[r²SCAN+rVV10] calcium technetium oxide CaTc2O8 [P-3m1]: nearest neighbours (Tc–O) = 1.69 Å, nearest neighbours (Ca–O) = 2.33 Å
[r²SCAN+rVV10] cesium osmium phosphide CsOsP [P4/nmm]: nearest neighbours (Os–P) = 2.34 Å, nearest neighbours (Cs–P) = 3.51 Å
[r²SCAN+rVV10] MnAsTe4 [P2/m]: nearest neighbours (Mn–Te) = 2.69 Å, nearest neighbours (As–Te) = 2.84 Å
[r²SCAN+rVV10] TiSe3 [P21/m]: nearest neighbours (Se–Se) = 2.32 Å, nearest neighbours (Ti–Se) = 2.59 Å